Task: estimate the r2SCAN result for an O atom (bonded to 1 In, 1 Ga and 1 Zn; 3.54 Å from the defect) at interstitial H (charge -1; as H on metal; nearest metals Zn at 1.6 Å, In at 1.8 Å, Zn at 3.0 Å, Ga at 3.2 Å and In at 3.3 Å) in a-InGaZnO4 model prepared by cooling at 270 K/ps (remark: not checked against measurements; a learned potential made the glass; usually not the lowest form at this charge; includes a lasting rearrangement of the glass; without the cell's charged background, about 0.2 eV higher per unit of positive charge; with the core hole its sign may differ).
Answer: initial-state O 1s binding-energy shift (relative to its element's mean in the defect-free film) -0.50 eV and initial-state O 1s binding-energy shift (relative to the same atom without the defect) -0.34 eV

Q: What does r2SCAN give for an O atom (bonded to 1 In, 2 Ga and 1 Zn; to 1 In, 1 Ga and 1 Zn without the defect; 3.87 Å from the defect) at interstitial H (charge -1; as a hydroxyl; nearest metals Ga at 2.3 Å, Zn at 2.6 Å, Ga at 2.7 Å, Zn at 2.9 Å and Zn at 3.3 Å) in amorphous In-Ga-Zn oxide (In:Ga:Zn = 1:3:2) (remark: not checked against measurements; a learned potential made the glass; metals trap two of the electrons, and in HSE06 such forms are almost never as stable as charge +1; without the cell's charged background, about 0.2 eV higher per unit of positive charge; with the core hole its sign may differ)?
A: The initial-state O 1s binding-energy shift (relative to its element's mean in the defect-free film) is 0.30 eV and the initial-state O 1s binding-energy shift (relative to the same atom without the defect) is 0.25 eV.

Task: estimate the r2SCAN result for an O atom (bonded to 3 In; 3.63 Å from the defect) at interstitial H (charge +1; as a hydroxyl; nearest metals Zn at 2.3 Å, Zn at 2.3 Å, In at 2.6 Å, Ga at 2.8 Å and In at 3.0 Å) in amorphous oxide with a metal composition of In:Ga:Zn = 2:1:1 (remark: not checked against measurements; a learned potential made the glass; without the cell's charged background, about 0.2 eV higher per unit of positive charge; with the core hole its sign may differ).
Answer: initial-state O 1s binding-energy shift (relative to its element's mean in the defect-free film) 0.32 eV and initial-state O 1s binding-energy shift (relative to the same atom without the defect) -0.05 eV

Task: estimate the r2SCAN result for an O atom (bonded to 4 In; 2.78 Å from the defect) at an O vacancy holding one H (charge +1; as H on metal; the missing O was bonded to 3 In; nearest metals In at 1.9 Å, In at 2.0 Å, In at 2.9 Å, In at 3.6 Å and In at 3.7 Å) in In2O3 (amorphous) (remark: not checked against measurements; a learned potential made the glass; without the cell's charged background, about 0.2 eV higher per unit of positive charge; with the core hole its sign may differ).
Answer: initial-state O 1s binding-energy shift (relative to its element's mean in the defect-free film) 0.13 eV and initial-state O 1s binding-energy shift (relative to the same atom without the defect) 0.06 eV